Simulation summary

YRhGe [Pnma, no. 62]; r²SCAN; energy of formation: -1.05 eV per atom
CsC8P [C2/m]; r2SCAN+rVV10; shear modulus: 22 GPa; Young's modulus: 54 GPa
Na3W2Br9 [Cm, no. 8]; r2SCAN+rVV10; calculated least direct gap: 1.97 eV
SmAu2Ge2 [I4/mmm, no. 139]; r²SCAN; spin polarisation of the current, negative for the minority spin: 0.0 %